Computed values

We ran HSEsol on IrCuAl₂ (Cmme, #67) (-2.4% uniaxial strain along [010]) and found that its N(E) within ~0.2 eV of EF is 0.055 states/eV per atom, its elastic strain energy is 8.013 meV per atom and its σ (uniaxial, tension positive) is -8.176 GPa. We ran GAM on Ru₃Ge (Fm3̄m, #225) (on the lattice of Co3Ge) and found that its N(E) within ~0.2 eV of EF is 1.430 states/eV per atom and its ⟨vF⟩ is 2.191 10⁵ m/s. We ran vdW-DF3-opt2 on MoCrGaC (P3̄m1, #164) and found that its N(E) within ~0.2 eV of EF is 0.781 states/eV per atom. When ZrRuCoGa (F-43m) is calculated with SCAN, the N(E) within ~0.2 eV of EF is 0.089 states/eV per atom. We ran LDA on Y₄Au₃Sb (I4/mmm, #139) (on the lattice of Ca4Au3Sb) and found that its N(E) within ~0.2 eV of EF is 0.889 states/eV per atom. When MgHfYAg (P4mm) (on the lattice of MgHfZrAg) is calculated with optB88-vdW, the N(E) within ~0.2 eV of EF is 1.045 states/eV per atom and the ⟨vF⟩ is 2.784 10⁵ m/s. When ZrSe (P6̄2m, #189) is calculated with PBEsol, the N(E) within ~0.2 eV of EF is 0.346 states/eV per atom, the G_Hill is 39.78 GPa, the aggregate Young's modulus Y (VRH) is 106.3 GPa, the elastic stiffness constant C11 is 140.7 GPa, the elastic stiffness constant C12 is 100.1 GPa and the elastic stiffness constant C13 is 75.22 GPa. We ran HSE06 on Pd4Ag5 (Immm) and found that its N(E) within ~0.2 eV of EF is 0.230 states/eV per atom. We ran r2SCAN on Ru2CuAl (P4/mmm) and found that its N(E) within ~0.2 eV of EF is 0.773 states/eV per atom, its ⟨vF⟩ is 3.983 10⁵ m/s, its G_Hill is 112.2 GPa, its aggregate Young's modulus Y (VRH) is 290.0 GPa, its elastic stiffness constant C11 is 431.6 GPa and its elastic stiffness constant C12 is 74.96 GPa. We ran r2SCAN on ZrW₂TiC₄ (C2/m, #12) and found that its N(E) within ~0.2 eV of EF is 0.298 states/eV per atom. When TiRu₂MoN₄ (P3̄m1, #164) (at 12 GPa) is calculated with mBEEF, the N(E) within ~0.2 eV of EF is 0.775 states/eV per atom. When Zr₂Al₂C₃ (C2/m, #12) is calculated with OFR2, the N(E) within ~0.2 eV of EF is 0.318 states/eV per atom. We ran PBEsol on MnIrCoPb (F4̄3m, #216) and found that its N(E) within ~0.2 eV of EF is 0.308 states/eV per atom, its ⟨vF⟩ is 5.813 10⁵ m/s, its near-EF spin polarization is 74.93 %, its G_Hill is 48.81 GPa, its aggregate Young's modulus Y (VRH) is 134.6 GPa and its elastic stiffness constant C11 is 217.3 GPa. When Hg₂SnS₂Te (I4/mmm, #139) (at 1.5 GPa) is calculated with PBEsol, the N(E) within ~0.2 eV of EF is 0.293 states/eV per atom. We ran AM05 on Zr₄SnC₂Sb (P6̄m2, #187) (at 9 GPa) and found that its N(E) within ~0.2 eV of EF is 0.447 states/eV per atom. When W₂N₃I₃ (Pm, #6) is calculated with rVV10 (remark: doubtful), the N(E) within ~0.2 eV of EF is 0.376 states/eV per atom.